Ga6Te4SeS [Cm] by r2SCAN+D4 => hole mass (harmonic mean over directions) 0.502 m_e
(100)-oriented In2Ga2S5Se surface [C2], 9.3 Å thin film by r²SCAN (remark: doubtful: the cells may differ in a second way, such as a distortion that only some of them made, so their differences needn't come from the stated change) => electron affinity 4.4 eV
CdZn2SSe2 [I-4m2] by BLYP => electron effective mass 0.10 m_e
Ca5Sn3H [Fmmm], neutral calcium vacancy (VCa) (4-fold site), supercell size: 36 atoms, reference: pure elements by HSE06 (remark: doubtful: it includes the strain energy of another functional's geometry) => formation energy 2.7 eV
MgWRh2 [P4/mmm] by GGA-PBEsol => density of states within about 0.4 eV of the Fermi level 0.601 states/eV per atom
(100)-oriented Sr2Pd2Ga surface [C2/c], 9.8 Å thin film by rMS-RPBEl => density of states within about 0.2 eV of the Fermi level 0.520 states/eV per atom
(001)-oriented hafnium(IV) sulfide surface [Fd-3m], 10.2 Å thin film by PET-MAD-S 1.6 (machine-learned potential) => surface energy 0.6 J/m2
Y2CuGa [P4/mmm] by GGA-PBEsol => density of states within about 0.2 eV of the Fermi level 0.723 states/eV per atom, mean Fermi velocity 3.213 10⁵ m/s, shear modulus (Hill average) 38.22 GPa, Young's modulus (Hill average) 97.89 GPa, elastic constant C11 112.8 GPa, elastic constant C12 50.10 GPa